DFT-PBEsol run on 4H-CSi finished: mean high-frequency relative permittivity = 7.221; vs measured: electronic permittivity = 6.56 (4H, in the basal plane)
DFT-PBE run on AlIn2N3 (space group P-3m1), pressure: 2 GPa (remark: doubtful) finished: mean high-frequency relative permittivity = 8.521, mean long-wavelength refractive index = 2.919
DFT-PBE run on NaCl-type BaTe finished: mean high-frequency relative permittivity = 5.981, mean long-wavelength refractive index = 2.446, birefringence Δn (n_e − n_o) = 0.000; vs measured: electronic permittivity = 5.3 (rock-salt), refractive index = 2.44 (at 589 nm)
DFT-PBEsol run on AlCuO6Ti2 (space group R3), biaxially strained by -2.25% in the (0001) plane, cell otherwise fixed (remark: doubtful) finished: mean high-frequency relative permittivity = 9.901, mean long-wavelength refractive index = 3.147